First-principles data

rev-vdW-DF2 predicts that CF3CHO on Rh(211) has a shortest O–Rh bond length between adsorbate and surface of 1.97 Å, a shortest C–Rh bond length between adsorbate and surface of 2.09 Å, a r(O–C) within the adsorbate of 1.34 Å, a r(C–H) within the adsorbate of 1.12 Å, a d(C–C) in the adsorbate of 1.53 Å and a longest C-F bond length in the adsorbate of 1.36 Å.